With DFT (PBEsol), we obtain for a (110)-oriented B1 PbSe surface (8.6 Å slab) an E_surf of 0.36 J/m².
Calculations on a (100)-oriented ordered ZnS0.8Te0.2 surface in #119 (6.0 Å slab) with SevenNet-l3i5 (machine-learned potential) yield an E_surf of 0.37 J/m².
Calculations on a (100)-oriented NiRuSi4 surface in #12 (6.3 Å slab) with DFT-LDA (remark: doubtful: it includes the strain energy of another functional's geometry) yield an E_surf of 1.59 J/m².
Calculations on a (010)-oriented Ni2CoFe3 surface in #12 (5.4 Å slab) with r2SCAN meta-GGA (remark: doubtful: it includes the strain energy of another functional's geometry) yield an E_surf of 2.45 J/m².
Calculations on a (110)-oriented Al2CoRu surface in #123 (4.1 Å slab) with DFT (PBEsol) yield an E_surf of 2.58 J/m².
Calculations on a (100)-oriented Co2MoVSi2 surface in #31 (5.3 Å slab) with PET-OMat-S (machine-learned potential) yield an E_surf of 2.83 J/m².
Calculations on a (010)-oriented V2Hf2CN3 surface in #12 (7.7 Å slab) with PET-OMAD-S (machine-learned potential) yield an E_surf of 2.58 J/m².
With MACE-MPA-0 (machine-learned potential), we obtain for a (100)-oriented Be2CaGe2 surface in #129 (7.9 Å slab) an E_surf of 0.80 J/m².